ScSbS3 (C2/m) by DFT-LDA → atomic volume 20.1 Å3/atom
Zr10Ga6N (P-31m), neutral Zr vacancy (site 3 of 3), 34-atom cell by DFT (r2SCAN) → density of states within about 0.4 eV of the Fermi energy 0.754 states/eV per atom
CsRbNiCl5 (Imm2, #44) by DFT (PBEsol) → total magnetic moment per atom 0.12 Bohr magnetons per atom
BiAl3O6 (C2) by DFT (PBEsol) → enthalpy of formation -2.52 eV/atom
GaSiO3 (P-31m, #162) by DFT (PBEsol) → lowest zone-center optical phonon frequency (negative if imaginary) 183.5 cm⁻¹, mean electronic dielectric constant ε∞ 3.520, orientationally averaged refractive index in the long-wavelength limit 1.876, double refraction (ne − no) 0.075
MgCdSeTe (Cc, #9), neutral point defect V_{Se}, 32-atom cell, from the pure elements by DFT (PBEsol) → defect formation energy 3.13 eV
(11-20) Sr2PdGa3 surface (P-6m2, #187), 4.3 Å film by hybrid DFT (HSE06) → workfunction 3.14 eV
(110) TiRu2Ge surface (Fm-3m, #225), 8.5 Å film by hybrid DFT (HSE06) → calculated energy gap 0.00 eV
(010) RbNbS3 surface (Cmc21, #36), 6.1 Å film by DFT (r2SCAN) (remark: doubtful: it includes the strain energy of another functional's geometry) → surface energy 0.14 J/m²
roterbärite (CuPdBiSe3), (010) face, 11.9 Å film by DFT (r2SCAN) → calculated smallest valence-to-conduction band gap at the same k-point 0.428 eV
Au4Ag3CdIn (Cm, #8) by hybrid DFT (HSE06) → enthalpy of formation -0.14 eV/atom
(111) Ti3Ga surface (Pm-3m, #221), 9.2 Å film by r2SCAN+SOC → density of states within about 0.2 eV of the Fermi energy 1.316 states/eV per atom